Calculations on 2H-aluminum monophosphide ((0001) biaxial strain, ε∥ = +2%, ε⊥ = 0) with r²SCAN yield a total energy per atom referenced to zero strain of 11.13 meV/atom and an average in-plane normal stress (+ tensile, − compressive) of 4.184 GPa. Calculations on Ta2TiVSi4 in Pmm2 with GGA-PBEsol yield a bulk modulus B of 178 GPa. With r2SCAN+D3(BJ), we obtain for magnesium boronitride in P6_3/m a hole effective mass (harmonic mean over directions) of 1.890 m_e. With HSE, we obtain for IrNi2Ge4 in R-3m a bulk modulus B of 146 GPa. Calculations on Pb3Sn3Se2Te4 in C2/m with r²SCAN (remark: without LO-TO splitting) yield a highest Γ-point phonon frequency of 125 cm-1. Calculations on CoCu7 in Fm-3m with HSE (remark: not the ground state) yield a calculated E_gap of 0.0 eV. Calculations on Mg2AuAlTe4 in I-42m with r²SCAN (remark: without LO-TO splitting) yield a highest Γ-point phonon frequency of 306 cm-1. Calculations on Na2GeMoN4 in I-4 (+1.6% strain along the [001] axis, no transverse cell relaxation) with GGA-PBEsol yield a total energy per atom referenced to zero strain of 1.097 meV/atom and a uniaxial tensile stress (negative in compression) of 1.548 GPa. Calculations on AgZnVO4 in I-4 with HSE yield a lowest optical phonon frequency at Γ (imaginary shown as negative) of 60.84 cm-1. With PBEsol+D3, we obtain for Ba2I3Br in P-4m2 a volume per atom of 43 A^3/atom. With HSE, we obtain for Ti3W2Zn in Cmmm (remark: doubtful: it includes the strain energy of another functional's geometry) a heat of formation of 0.0 eV atom⁻¹. With r²SCAN, we obtain for Ba3Sn2O7 in Cmmm (remark: without LO-TO splitting) a highest Γ-point phonon frequency of 683 cm-1. With LDA, we obtain for NbAg4 in I4/m (-3% (001) biaxial strain) a N(E) within ~0.2 eV of EF of 0.762 states/eV per atom, a total energy per atom referenced to zero strain of 13.10 meV/atom and an average in-plane normal stress (+ tensile, − compressive) of -5.825 GPa. With r2SCAN+rVV10, we obtain for Al4As3Sb in Pmm2 (+0.5% (001) biaxial strain) a volume per atom of 24 A^3/atom. With GGA-PBEsol, we obtain for Al4P3As in R3m (-0.5% (0001) biaxial strain) a volume per atom of 21 A^3/atom. Calculations on RbBiCl3F in Cm with SCAN0 yield a calculated E_gap of 5.3 eV.